- indium aluminum antimonide In6AlSb7 [Cm], Pb_In center (site 4 of 6), 1-in-18 replacement: BEEF-vdW (remark: doubtful: it includes the strain energy of another functional's geometry) substitution energy 0.8 eV
- intermetallic Ta2Nb3Mo [Amm2]: PET-OMAD-S (machine-learned potential) shear modulus (Hill average) 31.11 GPa, Young's modulus (Hill average) 87.98 GPa, highest zone-centre vibration of the computed cell 216.6 cm⁻¹, energy of mixing from Nb5Mo and Ta5Mo in the Cmmm structure 4.656 meV/atom, Poisson's ratio (Hill average) 0.414, longitudinal speed of sound in a polycrystal 4.223 km/s
- intermetallic Zr3Ti2Ag [P4/mmm]: EAM (force field) bulk modulus 106 GPa
- anti-ThCr2Si2-type La2BiO2, Y_Bi center, 1-in-5 replacement: HSE06 substitution energy 1.8 eV
- In4AlAs3Sb2 [Cm], (010) slab, 8.7 Å thick layer: LDA (remark: doubtful: it includes the strain energy of another functional's geometry) surface energy 0.6 J/m2
- magnesium lanthanum nickel antimonide MgLa2Ni3Sb4 [P-4m2], neutral Mg_Sb center (site 3 of 3), 30-atom host supercell, chemical potentials taken from the elemental phases: MS-B86bl (remark: doubtful: it includes the strain energy of another functional's geometry) formation energy 2.1 eV
- Sn6Ge5Si5 [P3m1], Bi_Ge center (site 1 of 5), 1-in-15 replacement: r2SCAN lattice constant a 4.216 Å, lattice constant c 27.69 Å, mean distance from the doped site to its 4 nearest neighbours 2.818 Å, change in volume per atom 1.470 %
- tungsten manganese silicide WMn2Si [P4/mmm], neutral v_W center, 32-atom host supercell, chemical potentials taken from the elemental phases: rev-vdW-DF2 (remark: doubtful: it includes the strain energy of another functional's geometry) formation energy 2.6 eV
- intermetallic Ru3GaAl2 [Cmmm], (010) slab, 12.6 Å thick layer: SevenNet-0 (machine-learned potential) surface energy 2.4 J/m2
- LiMnBO3 [P-6], neutral O vacancy (site 3 of 3), 36-atom cell: PBEsol+DMFT (remark: not the ground state) largest lasting moment of a d shell in the paramagnet 4.852 μB, largest instantaneous moment of a d shell 4.867 μB
- Cd3Zn5S4Te4 [P3m1], Bi substituting for Te (site 4 of 4), 1 in 12: vdW-DF2 (remark: doubtful: it includes the strain energy of another functional's geometry) substitution energy 1.5 eV
- Ba4N4ClF [C2]: PET-MAD-S 1.6 (machine-learned potential) bulk modulus 36 GPa
- CsCl-type PdAl, Hf_Pd center, 1-in-16 replacement: r2SCAN density of states within about 0.4 eV of the Fermi level 0.404 states/eV per atom
- CsNaHgS2 [C2/m], neutral Na vacancy, 30-atom cell, from the pure elements: HSE06 (remark: doubtful: it includes the strain energy of another functional's geometry) formation energy 3.6 eV
- cesium calcium hydride Cs2CaH4 [I4/mmm]: G0W0+BSE binding energy of the lowest direct exciton 0.744 eV, energy of the lowest bright exciton 5.025 eV, refractive index at 589 nm with excitons 1.798
- Ti6C5 [C2/m], (110) surface, 4.4 Å film: vdW-DF3-opt1 density of states within about 0.2 eV of the Fermi level 0.796 states/eV per atom